At the DD-RSH-CAM level, Ir on Al's site in α-Al2O3 (R-3c) (remark: this charge state isn't settled) shows a distance from the Ir atom to its nearest neighbour, O (charge +3) of 1.84 Å, a displacement of the Ir atom from the lattice site (charge +3) of 0.08 Å, a distance from the Ir atom to its nearest neighbour, O (charge +2) of 1.86 Å, a displacement of the Ir atom from the lattice site (charge +2) of 0.08 Å, a distance from the Ir atom to its nearest neighbour, O (charge +1) of 1.96 Å and a displacement of the Ir atom from the lattice site (charge +1) of 0.07 Å.
At the r2SCAN meta-GGA level, Ir on Ti's site in rutile TiO2 (P42/mnm) shows a distance from the Ir atom to its nearest neighbour, O (charge 0) of 1.97 Å, a displacement of the Ir atom from the lattice site (charge 0) of 0.01 Å, a distance from the Ir atom to its nearest neighbour, O (charge -1) of 2.01 Å and a displacement of the Ir atom from the lattice site (charge -1) of 0.00 Å.
At the r2SCAN meta-GGA level, a substitutional Ir impurity at the Zr site in orthorhombic ZrO2 (Pca21, No. 29) shows a distance from the Ir atom to its nearest neighbour, O (charge +3) of 1.87 Å, a displacement of the Ir atom from the lattice site (charge +3) of 0.09 Å, a distance from the Ir atom to its nearest neighbour, O (charge -1) of 2.05 Å, a displacement of the Ir atom from the lattice site (charge -1) of 0.41 Å, a distance from the Ir atom to its nearest neighbour, O (charge -3) of 2.00 Å and a displacement of the Ir atom from the lattice site (charge -3) of 0.99 Å.
At the r2SCAN meta-GGA level, a substitutional Ir impurity at the In site in bixbyite In2O3 (Ia-3, No. 206) (8a site, CN = 6 (O), d_avg = 2.18 Å) shows a distance from the Ir atom to its nearest neighbour, O (charge 0) of 2.08 Å and a displacement of the Ir atom from the lattice site (charge 0) of 0.00 Å.
At the DD-RSH-CAM level, a substitutional Ir impurity at the Ta site in B-Ta2O5 shows a distance from the Ir atom to its nearest neighbour, O (charge +3) of 1.78 Å, a displacement of the Ir atom from the lattice site (charge +3) of 0.15 Å, a distance from the Ir atom to its nearest neighbour, O (charge +2) of 1.78 Å, a displacement of the Ir atom from the lattice site (charge +2) of 0.20 Å, a distance from the Ir atom to its nearest neighbour, O (charge +1) of 1.77 Å and a displacement of the Ir atom from the lattice site (charge +1) of 0.13 Å.
According to DD-RSH-CAM, a substitutional Ir impurity at the Ga site in rhombohedral ZnInGaO4 (R3m, No. 160) has a distance from the Ir atom to its nearest neighbour, O (charge +1) of 1.91 Å, a displacement of the Ir atom from the lattice site (charge +1) of 0.10 Å, a distance from the Ir atom to its nearest neighbour, O (charge 0) of 2.00 Å, a displacement of the Ir atom from the lattice site (charge 0) of 0.07 Å, a distance from the Ir atom to its nearest neighbour, O (charge -1) of 1.98 Å and a displacement of the Ir atom from the lattice site (charge -1) of 0.56 Å.
At the r2SCAN meta-GGA level, a substitutional Ir impurity at the Ga site in beta-Ga2O3 (4i site, CN = 6 (O), mean d = 2.00 Å) shows a distance from the Ir atom to its nearest neighbour, O (charge +2) of 1.94 Å, a displacement of the Ir atom from the lattice site (charge +2) of 0.06 Å, a distance from the Ir atom to its nearest neighbour, O (charge +1) of 1.97 Å, a displacement of the Ir atom from the lattice site (charge +1) of 0.08 Å, a distance from the Ir atom to its nearest neighbour, O (charge 0) of 2.05 Å and a displacement of the Ir atom from the lattice site (charge 0) of 0.07 Å.
According to HSE06 hybrid DFT, Ir on Zr's site in ZrSiO4 (I41/amd) has a distance from the Ir atom to its nearest neighbour, O (charge -1) of 2.01 Å, a displacement of the Ir atom from the lattice site (charge -1) of 0.48 Å, a distance from the Ir atom to its nearest neighbour, O (charge -2) of 2.09 Å, a displacement of the Ir atom from the lattice site (charge -2) of 0.46 Å, a distance from the Ir atom to its nearest neighbour, O (charge -3) of 2.07 Å and a displacement of the Ir atom from the lattice site (charge -3) of 0.73 Å.